Calculated properties

amorphous gallium zinc oxide with an atomic Ga:Zn ratio of 1:5, O atom (bonded to 5 Zn; 3.65 Å from the defect) at interstitial H (charge +1; as a hydroxyl; nearest metals Ga at 2.5 Å, Zn at 2.6 Å, Zn at 2.9 Å, Zn at 2.9 Å and Zn at 3.0 Å) | HSE06 on r²SCAN geometries (remark: such values missed their lab check; a learned potential made the glass) | quadrupole coupling C_Q of ¹⁷O 2.39 MHz
InGaZnO₄ in the amorphous state, Zn atom (bonded to 4 O; 3.95 Å from the defect) at an O vacancy holding one H (charge -1; as H on metal; the missing O was bonded to 2 Ga and 1 Zn; nearest metals Ga at 1.4 Å, Zn at 1.9 Å, Ga at 2.3 Å, Ga at 3.0 Å and Zn at 3.4 Å) | LAK on r²SCAN geometries (remark: such values missed their lab check; a learned potential made the glass; it may ionize in a larger cell; metals trap two of the electrons, and in HSE06 such forms are almost never as stable as charge +1) | quadrupole coupling C_Q of ⁶⁷Zn 16.9 MHz
amorphous SiOCN with 11% H (modelled as Si40O40N18C10H14), reaction Si-C + HCl → Si-Cl + H-C of one molecule with one Si-C bond, at one 2.02 Å bond picked as typical, with the attacked Si bonded to 2 O and 2 C, and the leaving C to 4 Si at angles of 100°, 110° and 122° to the bond | PBE0-D3(BJ) on r²SCAN+rVV10 geometries (remark: the same calculation in r2SCAN+rVV10 missed its lab check on reaction energies; the glass is a bond-switching model; other bonds change too) | reaction energy (from the free gas and the empty glass, negative if favourable) -1.06 eV
Ni₃Sn₄ [C2/m, #12], Ni3Sn4-type structure, axes b < c < a, β = 105°, in shear on (010) along [001], other stresses relaxed | DFT (PBEsol) (remark: not checked against measurements) | engineering shear strain at the peak stress 21 %
β-Si₃N₄(0001) surface with 6.0 OH and 6.0 NH groups per nm², N atom (in C16H40N4Ta, which has no bond to the surface; bonded to 2 C and Ta; one of 2 alike) of reacted Ta(NtBu)(NEt2)3 (turned into C16H40N4Ta (with H from the slab, with no bond to the surface)), coverage 0.67 per nm² | r²SCAN on r²SCAN+rVV10 geometries (remark: the surface is metastable, as it has a lower form; other products may be lower) | Bader charge of N (ground state) -1.27 e | Bader charge of N (with the core hole, counting its charge) -1.19 e | adsorbate's gain of Bader electrons with the core hole (which overstates the charge transfer) 0.06 | range of the initial-state N 1s shifts over the like atoms (highest less lowest) 0.11 eV
hydroxylated (101) surface of α-cristobalite SiO₂, 4.9 OH nm⁻², all single silanols, reaction O-Mn(iPr-amd)* + NH3 → O-Mn(NH2)* + HiPr-amd (co-reactant's ligand exchange; following O-H* + Mn(iPr-amd)2 → O-Mn(iPr-amd)* + HiPr-amd; the grafted Mn is bonded to one O and one OH of the surface; iPr-amd = N,N'-diisopropylacetamidinato), 1.63 nm² cell | RPBE//r²SCAN+rVV10 (remark: r2SCAN+rVV10 missed its lab check on barriers; a barrierless path may exist) | activation barrier (from the adsorbed state) 0.97 eV | transition-state energy (relative to the separated reactants) 0.43 eV | reverse barrier (from the adsorbed products) 0.09 eV
amorphous In-Ga-Zn oxide (In:Ga:Zn = 1:1:4), Zn atom (bonded to 4 O; 3.93 Å from the defect) at an O vacancy with one H 4.2 Å away (charge -1; as H on metal; the missing O was bonded to 4 Zn; the metals nearest to the vacant site are Zn at 1.5 Å, Zn at 1.7 Å, In at 2.1 Å, Zn at 2.7 Å and Zn at 3.3 Å) | DFT (r2SCAN) (remark: not checked against measurements; a learned potential made the glass; it may ionize in a larger cell; metals trap two of the electrons, and in HSE06 such forms are almost never as stable as charge +1; without the cell's charged background, about 0.2 eV higher per unit of positive charge; with the core hole its sign may differ) | initial-state Zn 1s binding-energy shift (relative to its element's mean in the defect-free film) 0.03 eV | initial-state Zn 1s binding-energy shift (relative to the same atom without the defect) 0.08 eV
beta-Ga2O3 [C2/m], Fe on Ga's site next to S on O's site, charge 0, spin 5/2, on the O site with 3 Ga at a mean 1.91 Å and the Ga site with 6 O at a mean 2.00 Å, about C1 symmetry, nucleus: Ga with 4 O at 1.83 to 1.86 Å, 3.35 Å from the atom with the most spin | DD-PBE0 on HSE06 geometries (remark: the isotropic part lacks core polarization) | isotropic ⁶⁹Ga hyperfine coupling a 5.47 MHz | axial ⁶⁹Ga hyperfine coupling b (A∥ = a + 2b) 0.70 MHz
a shorted capacitor of wurtzite Al0.75Y0.25N (0001) between N-ended HfN(111) electrodes, 8 cation planes thick, ordered alloy with zigzag chains of the rarer cation, rock-salt HfN strained to fit the film, abrupt single-domain model | PBEsol on r²SCAN+rVV10 geometries (remark: not checked against measurements; an electrode reconstructed) | out-of-plane electric field in the film (negative if it opposes the polarization) -4.0 MV/cm
amorphous gallium zinc oxide with an atomic Ga:Zn ratio of 5:1, Ga atom (bonded to 4 O at 1.80 to 1.88 Å), defect-free, quenched sample 8 | r²SCAN with semicore states (remark: such values missed their lab check; a learned potential made the glass) | quadrupole coupling C_Q of ⁷¹Ga 23.0 MHz
SiH3SiHSiH3 adsorbed on Si-terminated CoSi2(111) precovered with 2.7 Me-amd per nm², 1.49 nm² cell, Me-amd: N,N'-dimethylacetamidinate | optB88-vdW//rev-vdW-DF2 (remark: the same calculation in rev-vdW-DF2 missed its lab check on clean surfaces; the layer has a lower arrangement that the search missed) | formation energy (against SiH4(g) and H2(g)) -0.38 eV
rutile SnO2 [P42/mnm], Ga on Sn's site next to interstitial H, charge +1, spin 1/2, about C1 symmetry, nucleus: O with 2 Sn at 2.18 Å, 1 Ga at 2.25 Å and 1 H at 2.45 Å, with the most spin | hybrid DFT (HSE06) | net p spin on the atom (in its PAW sphere) 0.722 electrons
bare Si(100) slab with p(2×2) dimer buckling, N atom (bonded to 2 C and Ta, and to Si of the surface; N-C 1.48 Å, N-Ta 2.47 Å, N-surface Si 1.89 Å) of intact adsorbed Ta(NMe2)5, coverage 0.85 per nm² | HSE06 ΔSCF on r²SCAN+rVV10 geometries (remark: not checked against measurements; partly dissociated, with a bond stretched by over 18%; at best metastable, as a reacted form is lower) | core-level N 1s binding-energy shift (relative to N bonded to 2 C and Ta in gaseous Ta(NMe2)5, a mean over 5 such atoms) 1.86 eV
Ca/Ti co-substituted AlN in the layered hexagonal phase, kept flat, with cation-site fractions of 8.33% and 8.33%, respectively, clamped to the wurtzite phase's (0001) plane at +2% biaxial strain, one quasi-random Al40Ca4Ti4N48 cell | HSE06 on r²SCAN+rVV10 geometries (remark: not checked against measurements) | highest filled level relative to the wurtzite film's (aligned at the anions) 0.79 eV | lowest empty level relative to the wurtzite film's (aligned at the anions) 0.00 eV
reaction Ru(tmm)(CO)3* + O* → Ru(CO)3* + CH2C(CH2)CH2O* on Ru(10-15) precovered with 8.9 O per nm², 1.69 nm² cell, tmm: trimethylenemethane | optB88-vdW//rev-vdW-DF2 (remark: the same calculation in rev-vdW-DF2 missed its lab check on clean surfaces' barriers; the layer rearranges into a higher form than its reference, and a lower one may exist; an adsorbed state may be short-lived; the layer rearranges into a lower form than its reference; the layer has a lower arrangement that the search missed; the barrier may be far too high, as the path may not begin at the reactant's lowest pose; the search may have missed a lower arrangement of the layer; the barrier may be too low, as DFT didn't follow the whole path; DFT didn't follow the whole path) | activation barrier from the separately adsorbed reactants 2.17 eV
Zn_i point defect near the interface of a-HfO₂ on a-InGaZn₄O₇, 0.5 Å into the amorphous HfO2 from interface 2, bonded to 5 O at charge +2, Fermi level at the VBM of amorphous InGaZn4O7, against hcp Zn | DFT (r2SCAN) (remark: one site in one model; not checked against measurements) | formation energy (charge +2) -4.32 eV
aqueous cleavage of the Si-O bond of Si-OH at a corner of the cube Si8O12, whose other corners bear H (a cluster model of SiO2) by HF2⁻, 3 further explicit waters, etchant at 1 mol/L, associative path | LC-ωPBE-D3(BJ)/SMD//B3LYP-D4 (remark: this method missed its lab check) | Gibbs energy barrier at 25 °C (largest rise from the reactants or any minimum reached first) 62.3 kJ/mol | log10 of the Eyring rate per bond in s⁻¹ (25 °C, 1 mol/L of etchant) 1.9
amorphous indium gallium zinc oxide with an atomic ratio of In:Ga:Zn = 3:1:1, Zn atom (bonded to 4 O; 2.66 Å from the defect) at an O vacancy (charge +2; the missing O was bonded to 3 In and 1 Zn; nearest metals In at 2.5 Å, In at 2.6 Å, Zn at 2.7 Å, In at 2.9 Å and In at 3.4 Å) | HSE06 on r²SCAN geometries (remark: such values missed their lab check; a learned potential made the glass) | quadrupole coupling C_Q of ⁶⁷Zn -41.1 MHz
hydroxyl-covered monoclinic ZrO₂(1̄11) with a bridging OH density of 4.5 × 10¹⁴ cm⁻², surface Zr atom (bonded to 6 O, and to N of the adsorbate; 1.5 Å below the adsorbate-free surface's top heavy atom; one of 2 alike) beside intact adsorbed Sn(NMe2)4, coverage 0.75 per nm² | r²SCAN ΔSCF on r²SCAN+rVV10 geometries (remark: its lab check passed, but had no case like this; its calibration, in a metal, may not carry over; a bond of the surface opens; less sure, as electrons probably drifted into a level that the hole pulls down; less sure for a transition metal in a compound) | core-level Zr 3d5/2 binding energy (from the vacuum level of the adsorbate-free surface, calibrated to one measured line) 186.00 eV
hexafluoroacetylacetone (enol) adsorbed on bare Al(111), coverage 0.91 per nm², intact | r²SCAN+rVV10 | shortest bond from adsorbate C to surface Al 2.16 Å | shortest bond from adsorbate O to surface Al 1.80 Å | largest change in C-O bond length on adsorption 0.189 Å | largest change in C-C bond length on adsorption 0.114 Å | largest change in O-H bond length on adsorption -0.040 Å
the reaction (CH3)2NNH2* → N(CH3)2* + NH2* on Mo(110) precovered with 10.7 CO per nm², 1.12 nm² cell | rev-vdW-DF2 (remark: this method missed its lab check on clean surfaces' barriers) | activation barrier from the adsorbed reactant 0.90 eV | energy of the transition state less that on the clean surface, both relative to the gas 1.28 eV
AlP (F-43m) with Sn replacing 1.56% of the Al atoms (3.8×10²⁰ cm⁻³), periodic array of neutral dopants, at the undoped r2SCAN lattice | DFT (r2SCAN) (remark: not checked against measurements) | mean linear lattice strain if the cell were freed 0.074 % | linear lattice strain per dopant density 1.94 Å³ | calculated change in the band gap from the dopants' lattice strain alone 0.004 eV
amorphous indium gallium oxide with an atomic In:Ga ratio of 1:1, O atom (bonded to 2 In and 1 Ga; 3.84 Å from the defect) at interstitial H (charge -1; as H on metal; nearest metals Ga at 1.5 Å, Ga at 2.6 Å, Ga at 2.9 Å, In at 2.9 Å and Ga at 3.0 Å) | LAK on r²SCAN geometries (remark: such values missed their lab check; a learned potential made the glass; usually not the lowest form at this charge; includes a lasting rearrangement of the glass) | quadrupole coupling C_Q of ¹⁷O 4.78 MHz
polar orthorhombic (Pca21) HfO2 with Be on 3.12% of the cation sites and compensating vacancies on 1.56% of the O sites, clamped to the polar phase's (001) plane at 0% biaxial strain, in its own lowest orientation, one quasi-random Hf31BeO63 cell | r²SCAN+rVV10 | effective coordination number of Be 3.0 | mean bond length of Be 1.566 Å | effective coordination number of Hf 6.7 | mean bond length of Hf 2.126 Å | effective coordination number of O 3.3 | mean bond length of O 2.100 Å